According to linear response in PBEsol, antiperovskite La3AlN in Pm-3m has a λ of 0.40.
At the linear response in PBEsol level, tetragonal Hf-Ta-Ga compound Hf₂Ta₅Ga in P4/mmm shows a λ of 0.97.
At the linear response in PBEsol level, rock salt cadmium telluride in Fm3̄m shows a λ of 1.25.
According to linear response in PBEsol, LiMgPtSn in F-43m has a λ of 0.32.